Simulation summary

pristine Co(0001), reaction C4H7O* → C3H7* + CO* at a full inhibitor layer of butanal (bound by butanal → C4H7O* + ½ H2; 6.1 per nm²), surface cell area 1.47 nm² by RPBE//r2SCAN+rVV10 (remark: r2SCAN+rVV10 missed its lab check on layers' densities and losses; the products may lie far above their lowest places) => ΔEr (products adsorbed on the surface) 0.52 eV
a-SiO2 (4.1 OH/nm²), dicarbonyl(methylcyclopentadienyl)(nitrosyl)molybdenum adsorbed on a full inhibitor layer of acetic acid (bound by AcOH + OH* → C2H3O2* + H2O; 3.4 per nm²), cell footprint 1.45 nm², gas pressure set to 10 Pa by transition-state theory on ωB97M-V//r2SCAN+rVV10 (remark: not checked against measurements; one patch of a glass that a learned potential made; the slab has a lower form; with estimated vibrations) => log10 θ_mol,eq (fractional, non-reactive) at 250 °C -7.1
bare cubic TaN(100), distorted, H2 adsorbed on a full inhibitor layer of acetic acid (bound by AcOH → C2H3O2* + ½ H2; 5.2 per nm²), surface cell area 1.54 nm² by r2SCAN+rVV10 (remark: the ideal slab's distortion is peculiar to this cell) => minimum interatomic distance between H of the adsorbed molecule and O of the substrate surface 2.65 Å, adsorbate net charge from Bader analysis 0.00 e
hydroxylated hexagonal La2O3(0001) (10.0 OH/nm²), HfCl4 adsorbed on a full inhibitor layer of butanethiol (bound by BuSH + OH* → C4H9S* + H2O; 5.8 per nm²), surface cell area 1.20 nm² by transition-state theory on optB88-vdW//r2SCAN+rVV10 (remark: not checked against measurements; the slab has a lower form; the surface has many forms, and lower ones may exist; with estimated vibrations) => log10 of the molecular desorption rate constant in s⁻¹ at 150 °C 12.1, log10 of the molecular desorption rate constant in s⁻¹ at 250 °C 13.0